Calculated properties

DFT (PBEsol) predicts that BaV₄O₆ in P4/mmm, tetragonal has a density of states within about 0.4 eV of the Fermi level of 0.421 states/eV per atom.